{"compound": "wurtzite AlN", "space_group": "P63mc", "system": "Hf on Al's site next to a vacancy of Al, charge 0, spin 1, about Cs symmetry, nucleus: Al with 4 N at 1.87 to 1.89 Å, 1.87 Å from the atom with the most spin, mean of 2 alike, the lower in isotropic coupling's size of 2 such", "method": "HSE06", "remark": "the sign means little, as η is near 1", "quadrupole coupling eQVzz/h of ²⁷Al [MHz]": -3.04, "field-gradient asymmetry η": 0.93}
{"compound": "zircon (ZrSiO4)", "system": "Al_Si defect, charge 0, spin 1/2, about Cs symmetry, nucleus: Al with 4 O at 1.70 to 1.82 Å, part of the defect, 1.82 Å from the atom with the most spin", "method": "DD-PBE0 on HSE06 geometries", "remark": "a lower, rearranged state exists; the sign means little, as η is near 1", "quadrupole coupling eQVzz/h of ²⁷Al [MHz]": 13.6}